* Ga3Sb2 (space group P-3m1): LDA electronic DOS in a window of about ±0.2 eV centered on the Fermi energy 0.364 states/eV per atom
* ZrReS4 (space group Cm): HSE06+D3(BJ) electronic DOS in a window of about ±0.2 eV centered on the Fermi energy 0.174 states/eV per atom, GH 39.24 GPa, isotropic Young's modulus in the Voigt–Reuss–Hill (VRH) scheme 97.28 GPa, Poisson's ratio (Voigt–Reuss–Hill average) 0.240
* YSi2 (space group P6/mmm), +1.6% uniaxial strain along [0001], other dimensions held: r²SCAN electronic DOS in a window of about ±0.2 eV centered on the Fermi energy 0.552 states/eV per atom, avg. Fermi velocity vF 7.391 10⁵ m/s, total energy per atom referenced to zero strain 2.087 meV atom⁻¹, tension-positive uniaxial stress 2.187 GPa
* Hf3Zr (space group Pm-3m): r²SCAN electronic DOS in a window of about ±0.2 eV centered on the Fermi energy 1.403 states/eV per atom, avg. Fermi velocity vF 4.034 10⁵ m/s, directionally averaged bare plasma frequency 5.805 eV, product of resistivity and electron mean free path, averaged over directions 7.065 10⁻¹⁶ Ω m²
* L12 Ni3Ge (space group Pm-3m): GGA-PBEsol electronic DOS in a window of about ±0.2 eV centered on the Fermi energy 0.590 states/eV per atom, avg. Fermi velocity vF 1.449 10⁵ m/s
* NbAl (space group P213), on the lattice of NbSn: GGA-PBEsol electronic DOS in a window of about ±0.2 eV centered on the Fermi energy 1.036 states/eV per atom
* Zr3IrGa5 (space group P-62m): GGA-PBEsol electronic DOS in a window of about ±0.2 eV centered on the Fermi energy 0.391 states/eV per atom, GH 75.92 GPa, isotropic Young's modulus in the Voigt–Reuss–Hill (VRH) scheme 193.0 GPa, elastic stiffness constant C11 214.8 GPa, elastic stiffness constant C12 91.49 GPa, elastic stiffness constant C13 106.7 GPa
* La2AgSn3 (space group Cm): HSE06 electronic DOS in a window of about ±0.2 eV centered on the Fermi energy 0.399 states/eV per atom
* Hf3ZnAl2 (space group P4/mmm): r²SCAN electronic DOS in a window of about ±0.2 eV centered on the Fermi energy 0.754 states/eV per atom, directionally averaged bare plasma frequency 4.866 eV, ħω_p,ab 5.357 eV, ωp ∥ c 3.692 eV, product of resistivity and electron mean free path, averaged over directions 10.07 10⁻¹⁶ Ω m², basal-plane ρλ 8.361 10⁻¹⁶ Ω m²
* half-Heusler MgAuSn (space group F-43m): HSE06 electronic DOS in a window of about ±0.2 eV centered on the Fermi energy 0.302 states/eV per atom, avg. Fermi velocity vF 11.59 10⁵ m/s
* Hf2MoSi6 (space group C222): GGA-PBEsol electronic DOS in a window of about ±0.2 eV centered on the Fermi energy 0.241 states/eV per atom, GH 129.2 GPa, isotropic Young's modulus in the Voigt–Reuss–Hill (VRH) scheme 308.2 GPa, Poisson's ratio (Voigt–Reuss–Hill average) 0.193, polycrystalline longitudinal elastic wave velocity vl 6.628 km/s, isotropic aggregate VS 4.088 km/s
* Ti2VMoN2 (space group Imm2), -1% uniaxial strain along [001]: GGA-PBEsol electronic DOS in a window of about ±0.2 eV centered on the Fermi energy 0.744 states/eV per atom, total energy per atom referenced to zero strain 0.761 meV atom⁻¹, tension-positive uniaxial stress -2.076 GPa
* alpha-VIr (space group Cmmm), +2.4% uniaxial strain along [010]: HSE06 electronic DOS in a window of about ±0.2 eV centered on the Fermi energy 0.156 states/eV per atom, avg. Fermi velocity vF 5.160 10⁵ m/s, total energy per atom referenced to zero strain 9.004 meV atom⁻¹, tension-positive uniaxial stress 8.758 GPa
* ZnSm2Y (space group P4mm): HISS electronic DOS in a window of about ±0.2 eV centered on the Fermi energy 0.613 states/eV per atom, spin polarization near EF -2.12 %, maximum spin magnetic moment on a single atom 6.357 μ_B
* LaPt2Cd2 (space group I4/mmm): rev-vdW-DF2 electronic DOS in a window of about ±0.2 eV centered on the Fermi energy 0.486 states/eV per atom
* Zr2TiAu (space group P42/mmc): r2SCAN+SOC electronic DOS in a window of about ±0.2 eV centered on the Fermi energy 0.953 states/eV per atom
* 1T-TaS2: HSE06+D3(BJ) electronic DOS in a window of about ±0.2 eV centered on the Fermi energy 0.381 states/eV per atom, avg. Fermi velocity vF 6.771 10⁵ m/s
* NiSiGe (space group Pmn21), on the lattice of PtSiGe: OFR2 electronic DOS in a window of about ±0.2 eV centered on the Fermi energy 0.474 states/eV per atom
* W3Ga (space group Pm-3n): TM electronic DOS in a window of about ±0.2 eV centered on the Fermi energy 0.380 states/eV per atom
* Co2LiSn (space group Fm-3m): r2SCAN+rVV10 electronic DOS in a window of about ±0.2 eV centered on the Fermi energy 0.477 states/eV per atom, avg. Fermi velocity vF 4.700 10⁵ m/s
* Hf2OS (space group P63/mmc), on the lattice of Hf2CS: PBEsol+SOC electronic DOS in a window of about ±0.2 eV centered on the Fermi energy 0.815 states/eV per atom
* Co5IrNi3 (space group P31m): AM05 electronic DOS in a window of about ±0.2 eV centered on the Fermi energy 1.237 states/eV per atom, spin polarization near EF -36.39 %, maximum spin magnetic moment on a single atom 1.675 μ_B
* LaAgNiZn (space group R3m), on the lattice of LaRhNiZn: r2SCAN+SOC electronic DOS in a window of about ±0.2 eV centered on the Fermi energy 0.581 states/eV per atom, avg. Fermi velocity vF 4.467 10⁵ m/s
* Co4Zn (space group I4/m), at 16 GPa: LDA electronic DOS in a window of about ±0.2 eV centered on the Fermi energy 1.272 states/eV per atom, spin polarization near EF -62.95 %, maximum spin magnetic moment on a single atom 1.331 μ_B
* Au3ZnGa2 (space group P4/mmm): optB88-vdW electronic DOS in a window of about ±0.2 eV centered on the Fermi energy 0.272 states/eV per atom
* GaAl5 (space group P-3m1): HSE12 electronic DOS in a window of about ±0.2 eV centered on the Fermi energy 0.313 states/eV per atom
* Y2CuAgSn (space group Amm2), at 4 GPa: r²SCAN electronic DOS in a window of about ±0.2 eV centered on the Fermi energy 0.663 states/eV per atom
* MnCoIrSn (space group Pmmm): GGA-PBEsol electronic DOS in a window of about ±0.2 eV centered on the Fermi energy 0.699 states/eV per atom, avg. Fermi velocity vF 2.297 10⁵ m/s, spin polarization near EF 5.90 %, GH 71.58 GPa, isotropic Young's modulus in the Voigt–Reuss–Hill (VRH) scheme 191.2 GPa, maximum spin magnetic moment on a single atom 3.430 μ_B
* Al3B2NAs4 (space group R3m), on the lattice of Ga3B2NAs4: SOGGA electronic DOS in a window of about ±0.2 eV centered on the Fermi energy 0.136 states/eV per atom
* Zr3NbGa2C2 (space group P3m1), on the lattice of Zr3NbAl2C2: HSEsol electronic DOS in a window of about ±0.2 eV centered on the Fermi energy 0.248 states/eV per atom
* Sr2CaLaIr (space group P4/mmm): GGA-PBEsol electronic DOS in a window of about ±0.2 eV centered on the Fermi energy 0.723 states/eV per atom, GH 17.71 GPa, isotropic Young's modulus in the Voigt–Reuss–Hill (VRH) scheme 45.23 GPa, elastic stiffness constant C11 59.03 GPa, elastic stiffness constant C12 10.06 GPa, elastic stiffness constant C13 20.23 GPa
* AlB2-type HfB2, -3% uniaxial strain along [11-20]: WC electronic DOS in a window of about ±0.2 eV centered on the Fermi energy 0.092 states/eV per atom